DFT results

Task: estimate the PBEsol result for the band of the O-H stretch of hydrogen-bonded OH bonded to Si (the higher in wavenumber of 2 such; one mode per cell) at the reacting site before the step O-H* + SiMe3(OMe) → O-SiMe2(OMe)* + CH4 on a-SiO2 (4.1 OH/nm²) (supercell cross-section 1.5 nm²) (remark: not checked against measurements; one small patch, and a learned potential made the glass).
Answer: integrated IR absorption intensity per cell, polarised along the surface normal 1.0 km/mol

Task: estimate the rev-vdW-DF2 result for the band of the scissor of CH2 bonded to C and Ir (one mode per cell) at the reacting site after the step ZnEt2 → ZnEt* + Et* on adsorbate-free Ir(111) (supercell cross-section 1.0 nm²) (remark: not checked against measurements; the product may have lower forms).
Answer: integrated IR absorption intensity per cell, polarised along the surface normal 0.1 km/mol

Q: What does PBEsol give for the band of the C-H stretch of CH3 bonded to N (the higher in wavenumber of 2 such; one mode per cell) at the reacting site after the step N-H* + Hf(NMe2)4 → N-Hf(NMe2)3* + HNMe2 on β-Si3N4(10-10) with surface densities of 4.5 nm⁻² for NH2 and 4.5 nm⁻² for NH (supercell cross-section 1.3 nm²) (remark: not checked against measurements; the product may have lower forms)?
A: The integrated IR absorption intensity per cell, polarised along the surface normal is 2.8 km/mol.

Task: estimate the r2SCAN+rVV10 result for the band of the bend of OH bonded to two Al (the 3rd highest in wavenumber of 3 such; one mode per cell) at the reacting site before the step O-H* + Si(nPr)Cl3 → O-Si(nPr)Cl2* + HCl on hydroxylated α-Al2O3(0001), with 15.3 bridging OH per nm² (1.4 nm² cell) (remark: not checked against measurements; less sure, as it couples to atoms that were held).
Answer: integrated IR absorption intensity per cell, polarised along the surface normal 3.8 km/mol